Calculated properties

crystal  space group  method  enthalpy of formation [eV/atom]
platinum tin phosphide (Pt5SnP)  #123  vdW-DF3-opt1  -0.38
intermetallic Ca3MgCuAg  #139  LDA  -0.15
SrCaSn2Te2S2  P2/m  r²SCAN  -1.12
intermetallic MgScYAl  #216  HSE  -0.34